DFT results

Calculations on W on In's site near the interface of amorphous Al2O3 on bixbyite In2O3(001) (3.7 Å into the bixbyite In2O3 from interface 1) with HISS (remark: one site in one model; shallow levels aren't counted) yield an energetically favored charge state for a Fermi energy at the top of the bixbyite In2O3 valence band of 3 e and a most stable charge state for E_F at the bixbyite In2O3 CBM of 2 e.